Compound; System; Functional; Remark; Result
CH3-terminated amorphous SiO2 (4.1 Si-CH3 nm⁻²); "O atom (bonded to C and Hf; one of 3 alike) of intact adsorbed Hf(OMe)4, coverage 0.69 × 10¹⁴ cm⁻²"; r2SCAN+rVV10; one small patch, and a learned potential made the glass; "bond length d(O-C) 1.40 Å; bond length d(O-Hf) 1.91 Å; vertical position with respect to the top non-H surface atom prior to adsorption 0.0 Å"
bare monoclinic HfO2(-111); O atom (bonded to C, and to Hf of the surface) of intact adsorbed HCOOH, coverage 0.76 per nm²; r2SCAN+rVV10; at best metastable, as a reacted form is lower; "bond length d(O-C) 1.32 Å; distance from adsorbate O to the bonded surface Hf atom 2.11 Å; vertical position with respect to the top non-H surface atom prior to adsorption 0.6 Å"